First-principles data

## orthorhombic Mn5Ga12 (Amm2, no. 38), (111)-oriented surface
r²SCAN results
remark: perhaps lowered by a distortion
surface formation energy: 0.94 J m⁻²

## orthorhombic bismuth trifluoride, (101)-oriented surface
r²SCAN results
surface formation energy: 0.46 J m⁻²

## tetragonal CrIrAu (P4/nmm, no. 129), (001)-oriented surface, sites: 2
RPA, on RPBE's structures results
CO adsorption energy E_ads calculated within the random-phase approximation (RPA): -0.23 eV

## monoclinic Nb7As2S14 (P2_1, no. 4), (010)-oriented surface
r²SCAN results
remark: on the second side of (010), nearest to As and S
energy barrier for dissociating gaseous H2 on the surface (r²SCAN): 0.84 eV
r2SCAN transition-state energy for H2 dissociation: 0.84 eV

## VAl4 (Cm)
r²SCAN results
maximum local magnetic moment: 1.25 μB
magnetisation μ_0M: 0.00 T
abs((N_↑ − N_↓)/(N_↑ + N_↓)) at E_F: 0.00 %

## tetragonal LaInSb (P4/nmm, no. 129)
r²SCAN+rVV10 results
formation energy from the elements: -0.92 eV per atom

## Ca11MgGa8Al3Si12AsN36 (P1), (100) surface
r²SCAN results
surface formation energy: 1.73 J m⁻²

## LaBi4Ni2O4 (I4/mmm)
r²SCAN+rVV10 results
formation energy from the elements: -1.27 eV per atom

## CoPSe (Pbca)
r²SCAN results
formation energy from the elements: -0.47 eV per atom

## KCuCO3 (C2/m)
r²SCAN results
formation energy from the elements: -1.45 eV per atom

## tetragonal Mo3Au2Si6 (I4/mmm, no. 139), (001)-oriented surface
r²SCAN results
surface formation energy: 1.17 J m⁻²

## monoclinic NiS2O7 (P2_1/c, no. 14)
r²SCAN+U results
shear modulus of elasticity: 25 GPa
tensile modulus: 55 GPa

## orthorhombic CaTiO3 (Pnma), (001) surface
r²SCAN results
VBM depth below vacuum: 6.41 eV

## triclinic PbGd15O24 (P1, no. 1)
HSE06 results
calculated SOC-corrected band gap: 2.18 eV

## Cu2MgHfO4 (P2/m)
r²SCAN results
net magnetization: 0.00 μB/atom

## tetragonal CsNbTeO6 (P4_122, no. 91), neutral O vacancy
r²SCAN results
change in total supercell magnetisation on introducing a vacancy: 0.00 μB

## orthorhombic Zr4Co7Ga (Amm2, no. 38)
r²SCAN results
remark: the magnetic order is undecided
maximum local magnetic moment: 1.67 μB
magnetisation μ_0M: 0.00 T
abs((N_↑ − N_↓)/(N_↑ + N_↓)) at E_F: 0.00 %
energy gain of the FM state over the most stable alternative spin configuration: -2 meV per magnetic atom

## Ba4Au2WO6 (P-3m1)
r²SCAN results
net magnetization: 0.00 μB/atom

## Zr2GePS2 (P-4m2)
r²SCAN results
formation energy from the elements: -1.36 eV per atom

## hexagonal RbBa11Th4Au24Zn8 (P6/mmm, no. 191)
r²SCAN results
crystal density: 9.97 g/cm³
signed distance to the hull of all other phases (positive above): 19 meV per atom
E_coh: 3.61 eV per atom
D(E_F): 0.58 per eV per atom

## hexagonal Tl2Sc6Sb3Te6 (P6_3/mcm, no. 193), (0001)-oriented surface
r²SCAN results
r²SCAN adsorption energy of O: 0.23 eV

## tetragonal NpOTe (P4/nmm, no. 129)
r²SCAN results
volume per atom: 22.9 A^3/atom

## monoclinic Ca9(HTe)(OH)17 (Cm, no. 8)
r²SCAN+rVV10 results
formation energy from the elements: -1.94 eV per atom

## rhombohedral Rb2ZrTe3O12 (R-3m, no. 166)
r²SCAN results
crystal density: 5.06 g/cm³
signed distance to the hull of all other phases (positive above): -91 meV per atom
E_coh: 4.44 eV per atom